Crystal  System  Method  Remark  ΔE(5 → 1, threefold site) for segregation between atomic layers (negative if favourable) [eV]  Segregation energy, E(atomic layer 3) − E(atomic layer 5) [eV]
clean InN(0001) 2x2, In adatom model  neutral Zn atom on In's site, 1.30 nm² cell  RPBE//r²SCAN+rVV10  r2SCAN+rVV10 missed its lab check; its electronic state is in doubt; the polar slab has an unscreened field; the reference's carrier lies at the surface, so it depends on that one's depth  -0.85  -0.28